DFT-r2SCAN gives NbHf2S3Te3 (space group P3m1) a near-Fermi-level density of states (DOS, window half-width ≈ 0.2 eV) of 0.464 states/eV per atom.

r²SCAN+rVV10 predicts that Al4NP2Sb (space group P3m1) (lattice parameters set to Ga4NP2Sb values) has a near-Fermi-level density of states (DOS, window half-width ≈ 0.2 eV) of 0.083 states/eV per atom.